Computed values

| formula | case | method | remark | isotropic ⁹¹Zr hyperfine coupling a [MHz] |
|---|---|---|---|---|
| monoclinic ZrO2 | sulfur substituting for oxygen (S_O), charge -1, spin 1/2, on the O site with 3 Zr at a mean 2.09 Å, about C1 symmetry, nucleus: Zr with 6 O at 2.15 to 2.29 Å and 1 S at 2.42 Å, with the most spin | DD-PBE0 on HSE06 geometries | hardly checked against measurements for such a metal; much of the isotropic part may be the PAW potential's error; the isotropic part is numerically unsure by about 3 MHz; the orbital term is left out, and may be large; the isotropic part lacks core polarization | 60.8 |